DFT results

low-density amorphous structure of InGaZnO4 at 5.53 grams per cubic centimetre, Zn atom (bonded to 4 O and 1 H; to 5 O without the defect; 1.70 Å from the defect) at interstitial H (charge -1; as H on metal; nearest metals Zn at 1.6 Å, Zn at 1.7 Å, In at 3.2 Å, In at 3.4 Å and Zn at 3.4 Å) / DFT-r2SCAN (remark: such values missed their lab check; a learned potential made the glass; usually not the lowest form at this charge) / quadrupole coupling C_Q of ⁶⁷Zn 13.8 MHz / field-gradient asymmetry η 0.60
amorphous In-Ga-Zn oxide (In:Ga:Zn = 4:2:3), Zn atom (with a share of the trapped electrons; neighbours O at 1.93, 1.95 and 2.08 Å; nearest metal Ga at 2.53 Å; 1.68 Å from the defect) at an O vacancy (charge 0; the missing O was bonded to 1 In, 1 Ga and 1 Zn; nearest metals Ga at 1.6 Å, Zn at 1.7 Å, In at 2.3 Å, In at 3.0 Å and Zn at 3.1 Å) / HSE06 on r2SCAN geometries (remark: such values missed their lab check; a learned potential made the glass) / quadrupole coupling C_Q of ⁶⁷Zn 17.1 MHz / field-gradient asymmetry η 0.30
amorphous In-Ga-Zn-O (In:Ga:Zn = 1:1:4), Zn atom (bonded to 4 O at 1.97 to 2.06 Å), defect-free, quenched sample 2 / HSE06 on r2SCAN geometries (remark: such values missed their lab check; a learned potential made the glass) / quadrupole coupling C_Q of ⁶⁷Zn -18.7 MHz
amorphous In-Ga-Zn-O (In:Ga:Zn = 5:1:6), Zn atom (bonded to 5 O; to 4 O without the defect; 2.61 Å from the defect) at interstitial H (charge -1; as a hydroxyl; nearest metals In at 2.5 Å, In at 2.6 Å, Zn at 2.6 Å, Zn at 2.7 Å and In at 2.9 Å) / DFT-r2SCAN (remark: such values missed their lab check; a learned potential made the glass; it may ionize in a larger cell; metals trap two of the electrons, and in HSE06 such forms are almost never as stable as charge +1; includes a lasting rearrangement of the glass) / quadrupole coupling C_Q of ⁶⁷Zn 18.7 MHz / field-gradient asymmetry η 0.34